According to HSE, In2Al10P4Bi3As5 (space group #1) (remark: doubtful: it includes the strain energy of another functional's geometry) has a ΔE_mix vs. Cm InAl5P2Bi4 and Cm InAl5P2As4 of 12.49 meV per atom.